formula	symmetry	experimental value	theory	compression modulus [GPa]
Th$_2$GeN$_2$	I4/mmm, #139	-	r2SCAN	64
B2 RuAl	Pm-3m, #221	bulk modulus = 208 GPa	r2SCAN	222
BaSiTeO$_6$	P312, #149	-	r2SCAN	117
BaAl$_2$O(BO$_3$)$_2$	R32, #155	-	r2SCAN	96
CaSbS2Br	C2/m	-	r2SCAN+rVV10	33
hexagonal YFeO$_3$	P6$_3$/mmc, #194	-	r2SCAN	173
GaV$_3$O$_9$	C2/c, #15	-	r2SCAN	44
K$_8$Sb$_2$Se	Immm, #71	-	r2SCAN	14
C2F6	C2/m	-	r2SCAN+D4	8
beta-MnO$_2$	P4$_2$/mnm, #136	bulk modulus = 260 GPa (pyrolusite, isothermal)	r2SCAN	256
HoMnSn$_2$	Pbam, #55	-	r2SCAN	67
TeSeO$_4$	Ima2, #46	-	r2SCAN	35
Tl$_2$Pt$_2$O$_7$ pyrochlore	-	-	r2SCAN	199
YZrGa$_3$	Cmcm, #63	-	r2SCAN	96
Mo$_2$S$_3$	P2$_1$/m, #11	-	r2SCAN	105
WMn	Pm-3m	-	r2SCAN	205